Computed values

compound  case  method  remark  distance from Al to its nearest bonded Cl neighbour [Å]  largest bonded Al–Cl distance [Å]  minimum Al–O bond distance to the substrate [Å]  longest Al–O bond length to the surface [Å]  Δz above the uppermost heavy atom of the adsorbate-free surface [Å]
hydroxylated hexagonal La2O3(0001) with a surface OH concentration of 10.0 × 10¹⁴ cm⁻²  Al atom (in AlCl2; bonded to 2 Cl, and to 2 O of the surface) of the adsorbed product of the step O-H* + AlCl3 → O-AlCl2* + HCl, surface coverage 0.83 nm⁻²  r2SCAN+rVV10  one of several forms of this termination; the surface is metastable, as it has a lower form; the product may have lower forms  2.15  2.19  1.71  1.79  1.1